{"compound": "TaRuFeZn", "space_group": "Imm2", "method": "PBEsol", "average volume per atom [Å3/atom]": 13}
{"compound": "LiAuTe", "space_group": "F4̄3m", "method": "optB88-vdW", "DOS near E_F (about ±0.2 eV) [states/eV per atom]": 0.032, "G_H [GPa]": 16.17, "Young's modulus (Voigt–Reuss–Hill average) [GPa]": 43.76, "C11 [GPa]": 61.18, "C12 [GPa]": 43.87, "C44 [GPa]": 24.55}
{"compound": "barium gadolinium tantalate", "space_group": "Fm3̄m", "system": "using the Ba₂ScTaO₆ cell parameters", "method": "DD-r2SCANH", "maximum local spin moment [μ_B]": 6.889}
{"compound": "Ga₃AlN₃As", "space_group": "P3m1", "method": "r2SCAN+SOC", "enthalpy of formation [eV/atom]": -0.5}
{"compound": "Ti2VC3", "space_group": "P4/mmm", "method": "r2SCAN+SOC", "DOS near E_F (about ±0.4 eV) [states/eV per atom]": 0.329}
{"compound": "Mo3Au2", "space_group": "I4/mmm", "method": "PBEsol", "enthalpy of formation [eV/atom]": 0.2}
{"compound": "Mg₆LaHf", "space_group": "P4/mmm", "method": "HSE06", "calculated energy band gap [eV]": 0.0}
{"compound": "Sc4SiGeS2", "space_group": "I-4m2", "method": "PBEsol", "remark": "without LO-TO splitting", "highest-frequency Γ mode without LO–TO splitting [cm⁻¹]": 351}
{"compound": "EuAgBi", "space_group": "P6₃mc", "method": "PBEsol", "spin polarization near the Fermi level [%]": 97.86, "maximum local spin moment [μ_B]": 6.873}
{"compound": "Cs₂K₂Mg₄SbAs₃", "space_group": "I4mm", "system": "(001)-plane biaxial strain: +0.75%", "method": "PET-OMAD-S (machine-learned potential)", "remark": "without LO-TO splitting", "highest-frequency Γ mode without LO–TO splitting [cm⁻¹]": 297}
{"compound": "ScGa₃Al₄N₈", "space_group": "P3m1", "method": "LDA", "enthalpy of formation [eV/atom]": -1.3}
{"compound": "Sc₄PAsBiSb", "space_group": "P2/m", "method": "HSE06", "enthalpy of formation [eV/atom]": -1.3}
{"compound": "sulfur mononitride", "space_group": "P2₁/c", "system": "at a pressure of 1.5 GPa", "method": "HSE06+D3", "remark": "doubtful: a label or description may not fit the structure that was computed", "calculated minimum direct energy gap [eV]": 3.614}
{"compound": "Hf₂IrCu", "space_group": "Fm3̄m", "system": "using the Hf₂FeCu cell parameters", "method": "HSE06", "DOS near E_F (about ±0.2 eV) [states/eV per atom]": 0.420, "average Fermi velocity [10⁵ m/s]": 3.947}
{"compound": "MgSnF6", "space_group": "Fm-3m", "method": "r²SCAN", "average volume per atom [Å3/atom]": 15}
{"compound": "GaScN₂", "space_group": "C2/m", "method": "PBEsol", "enthalpy of formation [eV/atom]": -1.1}